DFT results

## Gd(SH)$_2$Br [No. 11]
HSE06 results
calculated direct gap E$_g$^dir: 3.05 eV

## MgTa$_2$S$_4$ [No. 44]
HSE06 results
calculated direct gap E$_g$^dir: 0.92 eV
calculated band gap including spin-orbit coupling: 0.48 eV
calculated smallest same-k valence-to-conduction gap with SOC: 0.69 eV

## SrGeN$_2$ [No. 14]
HSE06 results
calculated direct gap E$_g$^dir: 4.01 eV
calculated band gap including spin-orbit coupling: 3.94 eV

## Cs2CeTe3O12 [R-3m]
r2SCAN results
calculated direct gap E$_g$^dir: 2.14 eV
calculated band gap including spin-orbit coupling: 2.08 eV

## AuPuF$_6$ [No. 2]
HSE06 results
calculated direct gap E$_g$^dir: 2.48 eV

## Rb$_2$NaInSb$_2$ [No. 72]
r2SCAN+rVV10 results
calculated direct gap E$_g$^dir: 1.05 eV
calculated band gap including spin-orbit coupling: 0.89 eV

## CsLaS2 [R-3m]
HSE06 results
calculated direct gap E$_g$^dir: 3.53 eV
calculated band gap including spin-orbit coupling: 3.27 eV

## CaSe$_2$O$_6$ [No. 14]
HSE06 results
calculated direct gap E$_g$^dir: 5.27 eV
calculated band gap including spin-orbit coupling: 5.06 eV

## AsS2 [C2/m]
HSE06 results
calculated direct gap E$_g$^dir: 1.97 eV
calculated band gap including spin-orbit coupling: 1.64 eV

## CsLiMgPo$_2$ [No. 119]
HSE06 results
calculated direct gap E$_g$^dir: 2.31 eV
calculated band gap including spin-orbit coupling: 1.55 eV
calculated smallest same-k valence-to-conduction gap with SOC: 1.55 eV

## CdFeSn(PO$_4$)$_3$ [No. 161]
r2SCAN+U results
calculated direct gap E$_g$^dir: 2.98 eV
calculated band gap including spin-orbit coupling: 2.97 eV

## ZrSnF$_6$ [No. 67]
r2SCAN+rVV10 results
calculated direct gap E$_g$^dir: 4.54 eV
calculated band gap including spin-orbit coupling: 4.49 eV

## Cs$_2$MnTiTe$_4$ [No. 70]
HSE06 results
calculated direct gap E$_g$^dir: 1.67 eV
calculated band gap including spin-orbit coupling: 1.34 eV

## K$_2$Sr$_3$Br$_8$ [No. 12]
HSE06 results
calculated direct gap E$_g$^dir: 5.77 eV
calculated band gap including spin-orbit coupling: 5.66 eV

## ScSnMoO6 [P42nm]
HSE06 results
calculated direct gap E$_g$^dir: 2.35 eV

## TiC$_2$N$_6$H$_{12}$F$_6$ [No. 12]
HSE06 results
calculated direct gap E$_g$^dir: 4.39 eV
calculated band gap including spin-orbit coupling: 4.39 eV

## NaNbF$_6$ (sodium hexafluoroniobate(V)) [No. 148]
HSE06 results
calculated direct gap E$_g$^dir: 7.69 eV
calculated band gap including spin-orbit coupling: 7.64 eV

## AgZnInSe3 [Cm]
HSE06 results
calculated direct gap E$_g$^dir: 0.95 eV
calculated band gap including spin-orbit coupling: 0.95 eV

## NpTa$_3$O$_{10}$ [No. 70]
r2SCAN results
calculated direct gap E$_g$^dir: 1.80 eV
calculated band gap including spin-orbit coupling: 1.72 eV

## LiLa$_2$RuO$_6$ [No. 14]
HSE06 results
calculated direct gap E$_g$^dir: 2.55 eV

## Li$_2$BaCaP$_2$ [No. 164]
HSE06 results
calculated direct gap E$_g$^dir: 1.72 eV
calculated band gap including spin-orbit coupling: 1.37 eV

## FrPd$_2$S$_3$ [No. 166]
r2SCAN+rVV10 results
calculated direct gap E$_g$^dir: 1.18 eV
calculated band gap including spin-orbit coupling: 1.09 eV
calculated smallest same-k valence-to-conduction gap with SOC: 1.12 eV

## C$_{21}$H$_{17}$AsO [No. 4]
HSE06 results
calculated direct gap E$_g$^dir: 3.27 eV
calculated band gap including spin-orbit coupling: 3.23 eV

## Rb$_2$NaAmBr$_6$ [No. 225]
HSE06 results
calculated direct gap E$_g$^dir: 2.64 eV

## C$_{18}$H$_8$B$_2$N$_4$S$_4$ [No. 2]
HSE06 results
calculated direct gap E$_g$^dir: 1.75 eV
calculated band gap including spin-orbit coupling: 1.60 eV

## Ga2SeS2 [Cc]
HSE06 results
calculated direct gap E$_g$^dir: 2.21 eV
calculated band gap including spin-orbit coupling: 2.20 eV

## BaGeF$_6$ (barium fluorogermanate) [No. 166]
HSE06 results
calculated direct gap E$_g$^dir: 8.56 eV
calculated band gap including spin-orbit coupling: 8.57 eV

## SnP$_4$O$_{11}$ [No. 64]
HSE06 results
calculated direct gap E$_g$^dir: 5.83 eV
calculated band gap including spin-orbit coupling: 5.80 eV
calculated smallest same-k valence-to-conduction gap with SOC: 5.80 eV

## Cs3PuNb2O8 [#164]
r2SCAN results
calculated direct gap E$_g$^dir: 1.18 eV
calculated band gap including spin-orbit coupling: 0.97 eV

## TbTmGeCl$_2$ [No. 156]
HSE06 results
remark: 4f levels left out
calculated direct gap E$_g$^dir: 0.91 eV

## SrMgF$_4$ (strontium magnesium tetrafluoride) [No. 14]
HSE06 results
calculated direct gap E$_g$^dir: 9.18 eV
calculated band gap including spin-orbit coupling: 9.18 eV

## KBa2NpO5 [Immm]
r2SCAN+U results
calculated direct gap E$_g$^dir: 1.91 eV
calculated band gap including spin-orbit coupling: 1.65 eV